formula & symmetry & method & result \\
\hline
CaInPt$_{2}$Sn & P2$_{1}$/m & r2SCAN meta-GGA & average net Bader charge per Ca atom 1.48 e; average net Bader charge per Pt atom -1.30 e; average net Bader charge per In atom 0.47 e; average net Bader charge per Sn atom 0.66 e \\
Ba$_{3}$I$_{2}$Si & Fddd & r2SCAN+rVV10 & average net Bader charge per Ba atom 1.29 e; average net Bader charge per Si atom -2.16 e; average net Bader charge per I atom -0.85 e \\
HfK$_{2}$O$_{5}$Ti & Cmc2$_{1}$ & r2SCAN meta-GGA & average net Bader charge per K atom 0.84 e; average net Bader charge per Hf atom 2.66 e; average net Bader charge per Ti atom 2.25 e; average net Bader charge per O atom -1.32 e \\
Ag$_{2}$AuSr$_{3}$ & Cmmm & r2SCAN meta-GGA & average net Bader charge per Sr atom 1.31 e; average net Bader charge per Ag atom -1.20 e; average net Bader charge per Au atom -1.52 e \\
CaMg$_{2}$Pt & Cmcm & r2SCAN meta-GGA & average net Bader charge per Ca atom 1.34 e; average net Bader charge per Mg atom 1.09 e; average net Bader charge per Pt atom -3.53 e \\
Au$_{4}$CeZn$_{2}$ & I4/mmm & r2SCAN meta-GGA & average net Bader charge per Ce atom 1.68 e; average net Bader charge per Au atom -0.67 e; average net Bader charge per Zn atom 0.49 e \\
Co$_{6}$PtY$_{12}$ & Im$\bar{3}$ & r2SCAN meta-GGA & average net Bader charge per Y atom 1.24 e; average net Bader charge per Co atom -1.79 e; average net Bader charge per Pt atom -2.77 e \\
BiPd$_{8}$Sr$_{3}$ & R3m & r2SCAN meta-GGA & average net Bader charge per Sr atom 1.34 e; average net Bader charge per Pd atom -0.52 e; average net Bader charge per Bi atom 0.16 e \\